CaWO₄ in C2/c, Hf_Ca, sublattice concentration 1/4 by DFT (r2SCAN) (remark: doubtful: the moment doesn't fit the electron count, so bands are partly filled on this k-mesh) → cell spin magnetic moment 1.111 Bohr magnetons, largest single-site spin moment (m_max) 0.492 Bohr magnetons
ZrGeSSe₃ in Cmc2₁, Ta_Zr, sublattice concentration 1/6 by rVV10 (remark: doubtful) → cell spin magnetic moment 0.222 Bohr magnetons, largest single-site spin moment (m_max) 0.089 Bohr magnetons